Calculated properties

crystal & case & functional & remark & net Rh growth per cycle at 100 °C [atoms/nm²] \\
\hline
thermal ALD of Rh on Rh(111) from Rh(CH2CHCHCH2)Cp, then chd & doses: 10 Pa for 2 s then 100 Pa for 10 s, with 5 s purges, chd: 1,3-cyclohexadiene & a mean-field microkinetic model on rev-vdW-DF2 (worse than guessing on published processes) & this model missed its lab check; the precursor already loosens a ligand as it lands; the model has no sink for the precursor's carbon, so any that stays limits growth; self-limited growth, with solid C favoured; not yet steady & 1.0 \\